compound & symmetry & system & method & remark & local magnetic moment of the Cr defect atom, positive when parallel to the cell's total moment [μB] \\
\hline
NiSi & Pnma & Cr replacing Ni (CrNi) & RPBE & it's magnetic in only some functionals & 1.14 \\
Au & Fm-3m & Cr on Au's site & RPBE & - & 3.76 \\
Al2Cu & I4/mcm & Cr replacing Cu (CrCu) & RPBE & it's magnetic in only some functionals & 2.20 \\
Ru & P63/mmc & Cr on a lattice site (CrRu) & RPBE & it's magnetic in only some functionals & 0.00 \\
Rh & Fm-3m & Cr on a lattice site (CrRh) & DFT-PBEsol & it's magnetic in only some functionals & 0.00 \\